| Formula | Symmetry | Case | Theory | Remark | Result |
|---|---|---|---|---|---|
| Ba4GeBr4 | C2/m | neutral antisite germanium on the bromine sublattice (Ge_Br) (5-fold site), 27-atom supercell | DFT-HSE06 | doubtful: the moment doesn't fit the electron count, so bands are partly filled on this k-mesh | calculated occupied-unoccupied gap 0.000 eV; net spin magnetisation per cell 2 μB; highest spin moment of any atom 0.996 μB |
| (010) Cd3Hg2S2Te3 surface | Cm | thickness t = 4.4 Å | DFT-PBEsol | - | ionization potential 5.44 eV |